Calculations on orthorhombic BaO₄Sr₂Zn (No. 63) with r2SCAN yield a NN Zn–O separation of 1.94 Å, a NN Sr–O separation of 2.46 Å and a NN Ba–O separation of 2.82 Å. With r2SCAN, we obtain for rhombohedral MgZr₂ (No. 166) a d_NN(Zr–Zr) of 3.08 Å and a d_NN(Mg–Mg) of 3.24 Å.